First-principles data

Within DFT (PBEsol), HfSiN2 in P-6m2 (remark: doubtful: it includes the strain energy of another functional's geometry) is found to have a formation energy of -0.58 eV per atom.

Within PET-MAD-S 1.6 (machine-learned potential), TiTaAl₆ in P4/mmm is found to have a formation energy of -0.41 eV per atom.

In experiments on SiC (cubic, beta, F-43m), the formation enthalpy is -65.3 kJ/mol (298.15 K). Within PET-MAD-S 1.6 (machine-learned potential), rock-salt silicon carbide in Fm-3m is found to have a formation energy of 0.45 eV per atom.

Within DFT (r2SCAN), GdScSi₄ in I-4m2 (remark: doubtful: it includes the strain energy of another functional's geometry) is found to have a formation energy of -0.46 eV per atom.

Within DFT (LDA), Mo₃ReS₈ in Pmm2 (remark: doubtful: it includes the strain energy of another functional's geometry) is found to have a formation energy of -0.95 eV per atom.

Within MACE-MPA-0 (machine-learned potential), Cs₄ZrSnI₁₂ in R-3m is found to have a formation energy of -1.27 eV per atom.

Hf₃Sb₂S₃ in P-62m was studied in MACE-MPA-0 (machine-learned potential), where its formation energy equals -0.97 eV per atom.

Pb₂CaMoO₆ in Fm-3m was studied in DFT (r2SCAN), where its formation energy equals -2.04 eV per atom.

Within DFT (PBEsol), ordered MnSb₀.₅As₀.₅ in P-6m2 (remark: doubtful: it includes the strain energy of another functional's geometry) is found to have a formation energy of -0.06 eV per atom.

MnCoSi in Pnma was studied in DFT (PBEsol), where its formation energy equals -0.49 eV per atom.

CoCuSn₈ in C222 was studied in DFT (PBEsol), where its formation energy equals -0.07 eV per atom.

Within r2SCAN+rVV10, Pd₃Nb₂S₈ in Pbam (remark: doubtful: it includes the strain energy of another functional's geometry) is found to have a formation energy of -0.86 eV per atom.

Within DFT (PBE), TaWCN in Pmm2 is found to have a formation energy of -0.64 eV per atom.

Fe₂CoMn in Cmcm was studied in DFT (PBEsol), where its formation energy equals -0.05 eV per atom.

Within PET-OMat-S (machine-learned potential), TaMoRu2Co2 in Imm2 is found to have a formation energy of 0.00 eV per atom.

Within DFT (PBEsol), Sr₂CaWO₆ in Pmmn is found to have a formation energy of -2.84 eV per atom.

LiYAuP₂ in Pmmm was studied in DFT (PBEsol), where its formation energy equals -0.81 eV per atom.

ScGaO3 in R32 was studied in DFT (LDA) (remark: doubtful: it includes the strain energy of another functional's geometry), where its formation energy equals -3.09 eV per atom.

Within MS2, GaBN2 in P3m1 is found to have a formation energy of -0.38 eV per atom.

Within DFT (PBE), W₆PtAl in Pm-3 is found to have a formation energy of -0.05 eV per atom.

ordered Cd₀.₂₅Hg₀.₇₅S in P3m1 was studied in PET-MAD-S 1.6 (machine-learned potential), where its formation energy equals -0.38 eV per atom.

Within BLYP, CdSiCS in P3m1 (remark: doubtful: it includes the strain energy of another functional's geometry) is found to have a formation energy of 0.52 eV per atom.

Zr2TiN3 in Immm was studied in optB88-vdW (remark: doubtful: it includes the strain energy of another functional's geometry), where its formation energy equals -1.92 eV per atom.

ordered CdSe₀.₈₇₅Te₀.₁₂₅ in C2/m was studied in r2SCAN+rVV10 (remark: doubtful: it includes the strain energy of another functional's geometry), where its formation energy equals -0.61 eV per atom.

zinc-blende Si₀.₅Sn₀.₅ was studied in DFT (PBEsol), where its formation energy equals 0.14 eV per atom.

Within DFT (PBEsol), Ba₂SnNbO₆ in P4/mmm is found to have a formation energy of -2.61 eV per atom.

Na12Au2CuAgO8 in Amm2 was studied in MACE-MPA-0 (machine-learned potential), where its formation energy equals -1.18 eV per atom.

Sr₄ScNbO₈ in C2/m was studied in DFT (PBEsol) (remark: doubtful: it includes the strain energy of another functional's geometry), where its formation energy equals -3.06 eV per atom.

In₇PAs₆ in R3 was studied in PBEsol+D3(BJ) (remark: doubtful: it includes the strain energy of another functional's geometry), where its formation energy equals -0.12 eV per atom.

PtCu in P3m1 was studied in PET-MAD-S 1.6 (machine-learned potential), where its formation energy equals -0.11 eV per atom.

NaCuSe in P4/nmm was studied in PET-OMat-S (machine-learned potential), where its formation energy equals -0.60 eV per atom.

Cs₂NiP₂ in Cmcm was studied in DFT (PBE), where its formation energy equals -0.47 eV per atom.